First-principles data

With HSE06 ΔSCF on HSE06+D3(BJ) geometries, we obtain for an S atom (bonded to 3 Mo at 2.35 to 2.36 Å; 1.0 Å from the defect's centre; 1.6 Å into the monolayer MoS2 from the interface) at an S vacancy (charge 0; 1.5 Å into the monolayer MoS2 from the interface) in a stack of monolayer MoS2 capped with amorphous SiO2 (remark: atoms' shifts narrowly missed their lab check; one small model of the interface; includes a wider rearrangement of the stack; atoms move off their sites) a chemical shift of the S 2p line relative to its mean in defect-free monolayer MoS2 of -0.10 eV.

Calculations on the S_N-S_N associate in zinc-blende boron nitride (charge 0, atom: S with 4 B at 1.73 to 1.79 Å, part of the defect) with HSE06 ΔSCF on r2SCAN geometries (remark: such values missed their lab check, which had only other elements) yield a S 2p core-level binding energy shift relative to substitutional S on the N site in charge state +1 of -0.93 eV.